r2SCAN-L predicts that Ti2Sn (P63/mmc) (biaxially strained by +3% in the (0001) plane) has a density of states within about 0.2 eV of the Fermi level of 0.652 states/eV per atom, an energy relative to the unstrained cell of 27.82 meV/atom and a mean in-plane stress, positive in tension of 7.732 GPa.
DFT (PBEsol) predicts that Sr5MgSe6 (C2/m) has a mean electronic relative permittivity of 5.666 and a long-wavelength refractive index (mean over directions) of 2.380.
HISS+SOC predicts that L12 Pt3Cd (using the Pt3In cell parameters) (remark: without LO-TO splitting) has a highest zone-center phonon of 194 cm-1.
DFT (r2SCAN) predicts that BiSbIn2O6 (Pmn21) has an electron effective mass of 0.67 m_e.